Ti2ZrMo2 (R-3m) by EAM (force field) -> shear modulus (VRH average) 59.21 GPa, modulus of elasticity (Hill average) 157.0 GPa, C11 257.3 GPa, C12 113.1 GPa, C13 85.27 GPa, C33 268.1 GPa
Cd2SnPbGe2P2As2 (#1), +1.6% biaxial strain in the (100) plane by r²SCAN -> cell parameter a 6.346 Å, b 6.655 Å, cell length c 6.758 Å, D_calc 6.027 g/cm3, average nearest-neighbor distance ⟨d_NN⟩ 2.537 Å, minimum first-shell distance around P 2.424 Å